DFT results

monoclinic Al₇BN₈ (Cm), titanium interstitial, chemically ordered alloy, growth conditions giving the lowest formation energy, Δμ(Ti) = -1.89 eV with respect to elemental Ti
functional: r2SCAN with HSE06 band edges
remark: a lower state may be missing; the host itself is unstable; the chemical potentials are unsure; not checked against measurements
defect formation energy of the 0 charge state for EF at the valence band edge: 4.57 eV
defect formation energy of the -1 charge state for EF at the valence band edge: 8.27 eV
defect formation energy of the -2 charge state for EF at the valence band edge: 12.02 eV

•Si≡C3 defect near the SiO₂/4H-SiC(1-100) interface, 0.2 Å into the 4H-SiC from interface 1, total charge 0, reaction: Si• + HF → Si-F + H
functional: DFT-r2SCAN
remark: one path at one site in one model; the released atom ends up bonded, not free; a higher saddle may be missing; not checked against measurements
TS energy referenced to the separated reactants, neutral dangling bond and gas-phase HF: 0.44 eV

amorphous Ga-Zn oxide (Ga:Zn = 1:1), O atom (neighbours Ga at 1.85 Å (which has 4 O), Ga at 1.88 Å (4 O), Zn at 1.94 Å (4 O)), defect-free, quenched sample 1, 1 eV broadening, energy scale calibrated to ZnO's measured peak
functional: r2SCAN with half a core hole
remark: not checked against measurements; a learned potential made the glass
maximum cross section σ_max of the sole O K-edge absorption peak: 1.36 Mb

amorphous In-Ga-O with In:Ga = 3:1, O vacancy holding one H (charge +1)
functional: DFT-r2SCAN
remark: not checked against measurements; a learned potential made the glass; without the cell's charged background, about 0.2 eV higher per unit of positive charge; with the core hole its sign may differ; some sites aren't minima in HSE06; some sites include a lasting rearrangement of the glass
mean of 24 per-site averages of the initial-state O 1s XPS binding energy shift for oxygen within 4 Å of the defect, with respect to the same atoms in its absence: 0.10 eV
initial-state ΔEB(O 1s) (mean for the defect's O neighbors within 4 Å, referenced to the same atoms in the defect-free cell, lowest of 24 sites): -0.03 eV
defect-induced change in the average initial-state 1s binding energy of the same oxygen atoms within 4 Å of the defect (maximum across 24 sites): 0.24 eV

an N vacancy near the interface of SiO2 on Si3N4 (model 2), 2.2 Å into the amorphous Si3N4 from interface 2, at a site bonded to 3 Si
functional: TASK
remark: one site in one model; a metastable level in HSE06; the glass itself may hold the carrier; the same calculation in HSE06 missed its lab check
defect level (-1/-2) above EV of a-Si₃N₄: 4.38 eV

surface reaction Hf(CH₃)₂(a) → Hf(CH₂)(CH₃)(a) + H(a) on the Si termination of HfSi(210) (unit cell axes b < c < a)
functional: r2SCAN+rVV10//rev-vdW-DF2
remark: this method puts whole depositions too far uphill
ΔEr (each adsorbed species calculated separately): 0.47 eV

cubic BAs (F-43m), Mn on B's site, net spin 3 μB at charge +1 and 4 μB at charge 0
functional: r2SCAN + one-dimensional multiphonon theory with HSE06 coupling
remark: may be a broken-symmetry spin state; such values missed their lab check badly, and real capture can be far faster
direct MPE hole capture cross section at 300 K (initial charge 0): 2.5e-14 cm²

Mg/Hf co-substituted wurtzite-type AlN with cation fractions x_Mg = 25% and x_Hf = 25% and the dopants fully segregated to every second cation plane normal to [0001], σ = 0, Al₂₄Mg₁₂Hf₁₂N₄₈ cell, lowest unconstrained +P → −P path found for 48 f.u.
functional: HSE06 on r2SCAN+rVV10 geometries
remark: not checked against measurements
activation barrier for ferroelectric switching: 34.2 meV per formula unit